Calculated properties

LaRh₆In₅ (No. 65), (0 1 0) surface plane, 13.6 Å film by HSE06 hybrid DFT → density of states within about 0.2 eV of the Fermi energy 0.392 states/eV per atom
Au₃CuIn (No. 59), (1 0 0) surface plane, 8.3 Å film by r2SCAN+SOC (remark: doubtful) → density of states within about 0.2 eV of the Fermi energy 0.358 states/eV per atom
Zr₂GaC (No. 160), (11-20) surface plane, 9.9 Å film by r2SCAN meta-GGA → density of states within about 0.2 eV of the Fermi energy 0.568 states/eV per atom
La2YNi2B2N3 (I4/mmm), (100) surface, 3.6 Å film by DFT-LDA (remark: doubtful) → density of states within about 0.2 eV of the Fermi energy 0.501 states/eV per atom
SrNiSi₃ (No. 107), (1 0 0) surface plane, 12.4 Å film by r2SCAN meta-GGA (remark: doubtful) → density of states within about 0.2 eV of the Fermi energy 0.327 states/eV per atom
orthorhombic Cu₂GeSe₃, (0 1 0) surface plane, 11.7 Å film by DFT (PBEsol) → density of states within about 0.2 eV of the Fermi energy 0.132 states/eV per atom
sudovikovite (PtSe₂) by LDA+SOC → density of states within about 0.2 eV of the Fermi energy 0.290 states/eV per atom, mean magnitude of the group velocity on the Fermi surface 4.342 10⁵ m/s
MgPt₂Zn₂Ga₂ (No. 166), (11-20) surface plane, 4.3 Å film by BEEF-vdW → density of states within about 0.2 eV of the Fermi energy 0.484 states/eV per atom